According to r²SCAN, CsCuCl3 (Pbcn) has a largest atomic moment of 0.59 μB, a magnetisation of 0.00 T and a lead of parallel spins over the best other order of -2 meV per magnetic atom. When CsCuCl3 (hexagonal, P6122) is measured, the ordered moment is 0.58 μB (for Cu, 4.2 K).
At the GGA-PBEsol level, Rb2FeF4 (I4/mmm) shows a largest atomic moment of 3.27 μB and a magnetisation of 0.00 T.
According to r²SCAN, Co3Ni (Pm-3m) has a largest atomic moment of 1.99 μB, a magnetisation of 1.71 T, a size of the spin polarisation at Fermi level of 67 % and a lead of parallel spins over the best other order of 172 meV per magnetic atom.
At the HSE level, rock salt cobalt(II) oxide shows a largest atomic moment of 2.61 μB, a magnetisation of 0.00 T and a lead of parallel spins over the best other order of -67 meV per magnetic atom. Measurements on it find an ordered moment of 3.8 μB (for Co, bulk).
According to r2SCAN+U, Cs4Ni3F12 (P2/m) (remark: the magnetic order is undecided) has a largest atomic moment of 1.73 μB, a magnetisation of 0.14 T and a lead of parallel spins over the best other order of 0.0 meV per magnetic atom.
According to r2SCAN+U, RbCr(CO3)(OH)2 (Cmcm) has a largest atomic moment of 2.45 μB, a magnetisation of 0.00 T and a lead of parallel spins over the best other order of -6 meV per magnetic atom.
At the r²SCAN level, ScCo4Si2 (P42/mnm) shows a largest atomic moment of 1.52 μB, a magnetisation of 0.74 T and a size of the spin polarisation at Fermi level of 29 %.
According to r²SCAN, K6TcAs3O (P6_3mc) has a largest atomic moment of 0.72 μB, a magnetisation of 0.07 T, a size of the spin polarisation at Fermi level of 100 % and a lead of parallel spins over the best other order of 27 meV per magnetic atom.
At the r2SCAN+U level, Fe7O10 (Cm) shows a largest atomic moment of 3.92 μB, a magnetisation of 0.00 T and a lead of parallel spins over the best other order of -175 meV per magnetic atom.
At the r²SCAN level, Cu3MoO6 (P-1) shows a largest atomic moment of 0.60 μB and a magnetisation of 0.00 T.
According to r²SCAN, EuRhH2 (P4/mmm) has a largest atomic moment of 6.66 μB, a magnetisation of 1.61 T, a size of the spin polarisation at Fermi level of 76 % and a lead of parallel spins over the best other order of 14 meV per magnetic atom.
According to r²SCAN, Ta2VCo (Amm2) (remark: the magnetic order is undecided) has a largest atomic moment of 0.58 μB, a magnetisation of 0.00 T, a size of the spin polarisation at Fermi level of 0.0 % and a lead of parallel spins over the best other order of -2 meV per magnetic atom.
At the r²SCAN level, K2Np4O13 (I4/mmm) shows a largest atomic moment of 1.03 μB, a magnetisation of 0.00 T and a lead of parallel spins over the best other order of -22 meV per magnetic atom.
According to r²SCAN, A15 Nb3Pb has a largest atomic moment of 0.06 μB, a magnetisation of 0.05 T and a size of the spin polarisation at Fermi level of 16 %.
According to GGA-PBE, antiperovskite Fe3GaN (Pm-3m) has a largest atomic moment of 1.67 μB, a magnetisation of 1.13 T, a size of the spin polarisation at Fermi level of 9 % and a lead of parallel spins over the best other order of 12 meV per magnetic atom.
According to r2SCAN+U, quadruple perovskite CaCu3Fe4O12 (Im-3) has a largest atomic moment of 3.82 μB, a magnetisation of 0.00 T, a size of the spin polarisation at Fermi level of 0.0 % and a lead of parallel spins over the best other order of -31 meV per magnetic atom.